First-principles data

| Formula | Space group | Case | Method | Remark | EA [eV] | experimental value |
|---|---|---|---|---|---|---|
| ordered Ge0.5Si0.5O2 | Cmmm | (100) facet, thickness t = 9.1 Å | HSE06@PBE | - | 4.6 | - |
| MgCdSSe | R3m | (11-20) facet, thickness t = 8.3 Å | PBE+D4 | - | 3.9 | - |
| Zn3SO2 | Cmc21 | (110) surface, 5.2 Å film | PBE0@PBE | - | 3.7 | - |
| In3Al2As4Sb | R3m | (11-20) facet, thickness t = 8.6 Å | PBE+D3 | - | 3.8 | - |
| SnSi2Ge3 | Imm2 | (010) facet, hydrogen-terminated film, 6.1 Å thick | DFT (PBEsol) | - | 3.3 | - |
| ScCdInO4 | R3m | (11-20) facet, thickness t = 7.0 Å | DFT-LDA | - | 4.6 | - |
| t-hafnium oxide | - | (100) facet, thickness t = 10.8 Å | DFT (PBE) | - | 2.0 | HfO2 (phase not stated): electron affinity = 2.5 eV |
| Al2NP | R3m | (11-20) facet, thickness t = 5.2 Å | HSE06 hybrid DFT | - | 4.1 | - |
| lautite (CuAsS) | - | (100) facet, thickness t = 11.3 Å | DFT (PBEsol) | - | 4.2 | - |
| Na3Ag2Cl5 | Immm | (010) surface, 8.3 Å film | DFT (PBE) | - | 3.0 | - |
| wurtzite aluminum phosphide | - | (11-20) facet, thickness t = 7.8 Å | PBE+rVV10L | - | 4.0 | - |
| ordered Mg0.8Zn0.2O | C2/m | (100) facet, thickness t = 17.2 Å | DFT (PBEsol) | - | 4.0 | - |
| Bi2Sb4Se6Te3 | C2/m | two-dimensional (2D) nanosheet, 1 ML | DFT-LDA | - | 4.8 | - |
| CdI2-type hafnium disulfide | - | two-dimensional (2D) nanosheet, 2 monolayers | rev-vdW-DF2 | - | 5.3 | - |
| rock-salt barium selenide | Fm-3m | (110) facet, thickness t = 9.3 Å | SCAN | - | 1.8 | BaSe (cubic, Fm-3m): electron affinity = 0.95 eV (298 K) |
| InGaAsSb | P3m1 | (11-20) surface, 8.5 Å film | DFT-LDA | - | 4.1 | - |
| ordered InSe0.5S0.5 | P-3m1 | two-dimensional (2D) nanosheet, 3 monolayers | r2SCAN meta-GGA | doubtful | 4.5 | - |
| rutile-type calcium bromide | P42/mnm | (001) facet, thickness t = 11.0 Å | DFT (PBEsol) | - | 1.7 | - |
| tantalum pentoxide | C2/m | (001) facet, thickness t = 13.8 Å | DFT-LDA | - | 4.7 | Ta2O5 (phase not stated): electron affinity = 3.3 eV |
| MgSnN2 | P3m1 | (11-20) surface, 6.9 Å film | HSE03 | - | 4.6 | - |
| chromium(III) chloride | - | two-dimensional (2D) nanosheet | MS2 | - | 4.3 | - |
| ordered GaP0.5As0.5 | R3m | (11-20) facet, thickness t = 7.8 Å | r2SCAN meta-GGA | - | 4.1 | - |
| In2AlPSb2 | P3m1 | (11-20) surface, 8.7 Å film | DFT-LDA | - | 4.2 | - |
| rubidium hexafluoroantimonate | R-3 | (11-20) facet, thickness t = 11.6 Å | HSEsol | - | 3.9 | - |
| Pb6SnGeI16 | - | sheet | PBE+D3 | - | 3.8 | - |
| MgZnSe2 | - | (11-20) film, about 8 Å thick ({110} on the underlying cubic axes), with O for the outermost Se | DFT (PBEsol) | - | 3.7 | - |
| InAlPSb | P3m1 | (11-20) facet, thickness t = 6.5 Å | HSEsol | - | 4.2 | - |
| ordered MoS1.5Se0.5 | P21/m | two-dimensional (2D) nanosheet, 1 ML | HSE06@PBE | doubtful | 3.4 | - |
| lithium iodide | - | (110)-cut slab, around 11 Å in thickness | PBE+D3(BJ)+SOC | - | 1.8 | - |
| Janus SnSSe | P3m1 | two-dimensional (2D) nanosheet, 5 monolayers | r2SCAN+rVV10 | doubtful | 5.1 | - |
| InAl2SbAs2 | Imm2 | (100) facet, thickness t = 8.4 Å | r2SCAN meta-GGA | - | 4.0 | - |
| GaS | - | Sn substituting for Ga in a sheet, 1 in 18 | HSE03 | - | 4.0 | - |